DFT results

HSE06 predicts that Cu2HfSe3 (space group C2/m) has a lattice constant a of 19.23 Å, a b lattice parameter of 3.874 Å, a lattice constant c of 6.890 Å, a calculated density of 7.060 g/cm3, an average nearest-neighbor distance of 2.444 Å and a conventional-cell β of 95.94 degrees.

HSE06+D3 predicts that Pt2SSe3 (space group Pm) has a lattice constant a of 8.233 Å, a b lattice parameter of 3.667 Å, a lattice constant c of 8.211 Å, a calculated density of 9.000 g/cm3, an average nearest-neighbor distance of 2.447 Å and a conventional-cell β of 101.2 degrees.